Simulation summary

r2SCAN+rVV10 predicts that C18H13N5 [P-1] has a formation energy of 0.12 eV/atom.

r2SCAN+U gives TaURb<sub>2</sub>O<sub>6</sub> [Fm-3m, no. 225] a field gradient Vzz (Rb) of 0.00 ×10²¹ V/m², a field gradient Vzz (U) of 0.00 ×10²¹ V/m², a field gradient Vzz (Ta) of 0.00 ×10²¹ V/m², a field gradient Vzz (O) of 2.29 ×10²¹ V/m², a field gradient's asymmetry (O) of 0.00 and a quadrupole coupling size (O) of 1.42 MHz.